Formula  Space group  Case  Theory  Misfit strain for the best simple lattice match to Fe(001) [%]  Misfit strain for the best symmetry-preserving match to Fe(001) [%]  in-plane strain for the best simple symmetry-conserving match to the iron (001) substrate [%]  Smallest commensurate supercell area on Fe(001) with at most 2% strain [Å²]
Zr-Ga compound ZrGa3  No. 221  substrate: Fe(001)  DFT-r2SCAN  0.9  0.9  0.9  16